Computed values

Compound, Space group, Case, Method, Remark, Result
cubic potassium hexahydridosilicate, -, "Cl substitutional on H (Cl_H), on 1 of 24 sublattice sites", DD-RSH-CAM, -, calculated widest gap near the Fermi level 4.681 eV; calculated gap between filled and empty levels 4.681 eV
Fe5NiB6, "Amm2, orthorhombic", "neutral Fe vacancy defect (v_Fe) (site 2 of 3), 36-atom supercell, referenced to the pure elements", r²SCAN, doubtful: it includes the strain energy of another functional's geometry, defect formation energy 1.5 eV
Ca2AlF8, "C2/m, monoclinic", -, r²SCAN, -, shortest distance between two atoms 1.779 Å
CoTeS, -, "Se substituting for S in a sheet, 1 in 12", HSE, doubtful, work function 4.8 eV